DFT results

AlN in F-43m, +2.4% uniaxial strain along [111], other dimensions held by MACE-MPA-0 (machine-learned potential) => strain-induced change in total energy 7.915 meV per atom, applied uniaxial stress (σ > 0 for tension) 9.792 GPa